1. Ta2NbGaN [Cmc2_1, orthorhombic]: r2SCAN average nearest-neighbor distance around Nb (CN = 2) 2.234 Å